DFT results

Task: estimate the DFT-PBEsol result for a film, in (101) orientation, of SrNi4Sn2 (roughly 8 Å in thickness, outermost Ni sites occupied by Pt).
Answer: work function Φ 3.96 eV

Q: What does DFT-r2SCAN give for a substitutional Zn impurity at the In site in Hf3Rh2In3 (P31m) (1/18 substitution)?
A: The DOS near E_F (about ±0.4 eV) is 0.427 states/eV per atom.